Simulation summary

crystal; system; method; remark; E_bind for (Hf_Si-F_i)[0] formed from Hf_Si[0] + F_i[0] (positive if bound) [eV]
α-quartz silicon dioxide; Hf atom occupying a Si lattice site adjacent to F at an interstitial site; DFT-HSE06; "the host may rearrange around Hf_Si–F_i(0); Hf_Si–F_i can rearrange into a lower defect; F_i can rearrange into a lower defect"; 0.81